DFT results

At the PBEsol on HSE06 geometries level, the Be_C–Be_C center in C (carbon) (Fd-3m) (charge +1, spin 1/2, about Cs symmetry, nucleus: Be with 6 C at 1.60 to 1.97 Å and 1 Be at 1.84 Å, part of the defect, 3.22 Å from the atom with the most spin) shows an A_iso(⁹Be) of 0.55 MHz, a ⁹Be anisotropic hyperfine parameter b (A∥ = a + 2b) of -1.07 MHz, a ⁹Be nuclear quadrupolar coupling constant C_Q of 1.70 MHz and a site spin magnetisation (Voronoi-cell integration) of 0.025 electrons.

At the PBEsol on HSE06 geometries level, the Be_Si–Ge_Si center in 4H-silicon carbide (P6_3mc) (4H polytype, charge -1, spin 1/2, on the hexagonal site of Si and the hexagonal site of Si, about C1 symmetry, nucleus: Be with 3 C at 1.83 to 1.84 Å, part of the defect, 2.23 Å from the atom with the most spin) shows an A_iso(⁹Be) of -0.17 MHz, a ⁹Be anisotropic hyperfine parameter b (A∥ = a + 2b) of -1.10 MHz, a ⁹Be nuclear quadrupolar coupling constant C_Q of 1.41 MHz and a site spin magnetisation (Voronoi-cell integration) of 0.049 electrons.